Formula, Case, Theory, Remark, Result
"TiN (100), bare", "reaction [C5HF6O2]* + MoO2Cl2 → Cl* + [C5HF6O2]MoO2Cl* at a full inhibitor layer of hexafluoroacetylacetone (enol) (bound by Hhfac → C5HO2F6* + ½ H2; 2.8 per nm²), 1.78 nm² cell, gas at 10 Pa", transition-state theory on r²SCAN+rVV10, "not checked against measurements; its electronic state is in doubt; other bonds change too; the product can fall back, so it assumes a further step that takes 1 s; with estimated vibrations", "log10 of the net rate per site in s⁻¹ at 250 °C, for this reaction in the absence of competing ones -18.4; log10 of the net rate per site in s⁻¹ at 400 °C, for this reaction in the absence of competing ones -17.4; log10 of the net rate per site in s⁻¹ at 550 °C, for this reaction in the absence of competing ones -16.8"
"TiN(111) with a full O layer on the sites of the next N layer and one third of the O terminated by H, versus amorphous SiO2 (4.1 OH/nm²)", "initial uptake of bis(cyclopentadienyl)dimethylhafnium with no inhibitor, precursor at 10 Pa", transition-state theory on optB88-vdW//r²SCAN+rVV10 (no better than guessing on published processes), "r2SCAN+rVV10 missed its lab check on sticking probabilities; first steps on ideal surfaces, not a film's selectivity; one patch of a glass that a learned potential made; the slab has a lower form; this approach missed its lab check on selectivity; uptake on oxidised TiN may be too high", "log₁₀(r(oxidised TiN)/r(SiO2)), T = 150 °C -1.7; log₁₀(r(oxidised TiN)/r(SiO2)), T = 250 °C -2.4; log₁₀(r(oxidised TiN)/r(SiO2)), T = 350 °C -2.8"
a free-standing (110) film of 6 cation layers cut from tetragonal (P42/nmc) HfO2, "indexed on a 3.6 × 3.6 × 5.2 Å cell, with 1 H2O taken up on each face per 26 Å² cell", r²SCAN+rVV10, not checked against measurements; it may have no barrier to the lower form; the bare film was held to its symmetry; sensitive to the arrangement of H; only metastable, shift in bulk-based ionization potential from the bare-slab value (averaged over both surfaces) -0.98 eV
AlN, "O_N center, charge 0, spin 1/2, about Cs symmetry, nucleus: Al with 4 N at 1.87 to 1.90 Å, 3.12 Å from the atom with the most spin, mean of 2 alike", PBEsol on HSE06 geometries, this charge is never the stable one, ²⁷Al quadrupolar coupling constant 1.87 MHz; local spin population from Voronoi analysis 0.012 electrons
adsorbate-free Si(001)-(2×1), "reaction SiH3CH3(g) → SiH3* + CH3* (dissociative adsorption; the two halves go to the two atoms of one dimer) at whichever two nearby dimer atoms give the lowest path (bare Si and bare Si), 2.36 nm² cell", transition-state theory on rev-vdW-DF2//r²SCAN+rVV10, r2SCAN+rVV10 missed its lab check on barriers, "log10(rate/s⁻¹) per free site from the gas at 1 Torr, 400 °C -4.5; log10(rate/s⁻¹) per free site from the gas at 1 Torr, 600 °C -3.1; log10(rate/s⁻¹) per free site from the gas at 1 Torr, 800 °C -2.1; log10(rate/s⁻¹) per free site from the gas at 1 Torr, 1000 °C -1.5; log10 of the rate coefficient in s⁻¹ for crossing the barrier out of the adsorbed state at 400 °C 2.4; log10 of the rate coefficient in s⁻¹ for crossing the barrier out of the adsorbed state at 600 °C 4.6"
amorphous In-Ga-Zn-O (In:Ga:Zn = 1:1:2), "In atom (neighbours O at 2.05, 2.07, 2.17, 2.27 and 2.42 Å; nearest metal Zn at 3.10 Å; 3.54 Å from the defect) at an O vacancy (charge +2; the missing O was bonded to 1 In, 1 Ga and 2 Zn; nearest metals Zn at 1.8 Å, In at 2.3 Å, Zn at 2.5 Å, Zn at 3.0 Å and Ga at 3.1 Å)", LAK ΔSCF on r²SCAN geometries, "not checked against measurements; a learned potential made the glass; includes a lasting rearrangement of the glass; without the cell's charged background, about 0.2 eV higher per unit of positive charge", In 3d core-level shift (CLS) from the mean In binding energy in the pristine film 0.23 eV
"hydroxylated m-ZrO2(-111), bridging OH coverage 4.5 nm⁻²", "reaction Ru(dmbd)(CO)3 → Ru(dmbd)(CO)2* + CO (Ru(dmbd)(CO)3 = tricarbonyl(2,3-dimethylbutadiene)ruthenium), 1.33 nm² cell", HSE06-D3(BJ)//r²SCAN+rVV10, r2SCAN+rVV10 missed its lab check on barriers, activation energy from the adsorbed state 1.57 eV; transition-state energy referenced to the reactants at infinite separation 0.45 eV
amorphous indium-gallium oxide (1:1 In:Ga), "O atom (bonded to 1 In and 2 Ga; 3.72 Å from the defect) at interstitial H (charge -1; as H on metal; nearest metals Ga at 1.7 Å, In at 2.0 Å, Ga at 3.3 Å, In at 3.3 Å and In at 3.4 Å)", LAK on r²SCAN geometries, such values missed their lab check; a learned potential made the glass; usually not the lowest form at this charge, electric quadrupole coupling constant C_Q of the O-17 nucleus 4.65 MHz
reactant complex of the gas-phase oxidative addition Ir(MeCp) + NH3 → IrH(MeCp)(NH2), triplet, ωB97X-D3(BJ), -, r_N–H (bond cleaved in the reaction) 1.02 angstrom; N-H Mayer bond order (bond broken by the reaction) 0.97; Ir–N separation for the bond created by the reaction 2.14 angstrom; MBO of the Ir–N bond that forms in the reaction 0.52; Ir–H separation for the bond created by the reaction 2.67 angstrom; MBO of the Ir–H bond that forms in the reaction 0.00
isolated neutral Si–S atom pair, "lowest electronic state found, relative to the separate atoms", scalar-relativistic CCSD(T), not checked against measurements, two-body interaction energy at 1 Å separation 60.65 eV; two-body interaction energy at 1.1 Å separation 39.09 eV; two-body interaction energy at 1.2 Å separation 23.25 eV; two-body interaction energy at 1.3 Å separation 12.09 eV; two-body interaction energy at 1.4 Å separation 4.592 eV; two-body interaction energy at 1.5 Å separation -0.244 eV
α-quartz SiO2, "C_Si–Li_i pair, charge +1, C2 symmetry, local vibrational mode: the 3rd highest of 3, in a phonon gap", RPBE at r²SCAN's lattice, "its lab check passed, but had no case like this", harmonic frequency 906 cm⁻¹
Mo(N(CH3)2)3 adsorbed on Si-terminated tetragonal MoSi2(112) precovered with 14.5 Si per nm², 1.65 nm² cell, rev-vdW-DF2, the surface itself rearranges; an adsorbed state may be short-lived; the search may have missed a lower arrangement of the layer, "shortest Mo-Si distance (adsorbate Mo, surface Si) 2.38 angstrom; shortest N-Si distance (adsorbate N, surface Si) 1.84 angstrom; max. Mo-N bond length (adsorbate) 2.48 angstrom; max. C-N bond length (adsorbate) 1.49 angstrom"